DFT results

Sc5Mn2C7 [Cmmm, #65]; DFT-r2SCAN; states at the Fermi level per eV per atom of its element (Sc 3d): 0.24; states at the Fermi level per eV per atom of its element (Mn 3d): 0.47; states at the Fermi level per eV per atom of its element (C 2p): 0.088